Calculated properties

Compound  Symmetry  Functional  Result
manganese sulfide Mn$_{2}$S$_{3}$  P$\bar{3}$1c, #163  r2SCAN  Mn 3d orbital occupancy per atom 5.3; centre of gravity of the occupied Mn 3d states with respect to the Fermi energy -3.61 eV; S 3p orbital occupancy per atom 4.8; centre of gravity of the occupied S 3p states with respect to the Fermi energy -3.68 eV
V-Co-Sn compound V$_{12}$CoSn$_{3}$  Pmmm, #47  r2SCAN  density of states at the Fermi level 1.02 per eV per atom
As$_{2}$PSbTi$_{4}$  P$\bar{3}$m1, #164  r2SCAN  stiffness matrix element C$_{11}$ 173 GPa; stiffness matrix element C$_{12}$ 62.2 GPa; stiffness matrix element C$_{13}$ 89.7 GPa; stiffness matrix element C$_{33}$ 179 GPa; stiffness matrix element C$_{44}$ 104 GPa; stiffness matrix element C$_{14}$ -6.2 GPa
Sc2MgIn5  Pbam  r2SCAN  Sc 3d orbital occupancy per atom 2.0; centre of gravity of the occupied Sc 3d states with respect to the Fermi energy -1.64 eV; In 5s orbital occupancy per atom 1.2; centre of gravity of the occupied In 5s states with respect to the Fermi energy -5.79 eV; In 5p orbital occupancy per atom 2.3; centre of gravity of the occupied In 5p states with respect to the Fermi energy -3.23 eV